Calculated properties

compound, method, remark, thermochemical threshold energy at 0 K [eV]
the gas-phase ion-pair formation e⁻ + Se(NMe2) → Se⁻ + NMe2⁺ (rearranged) + e⁻, PBE0-D3(BJ)//ωB97X-D3(BJ), not checked against measurements, 6.41
gas-phase dissociative ionization e⁻ + ZnMe(SMe) → ZnMe + SMe⁺ (rearranged) + 2 e⁻, r2SCAN-D4//ωB97X-D3(BJ), not checked against measurements, 11.28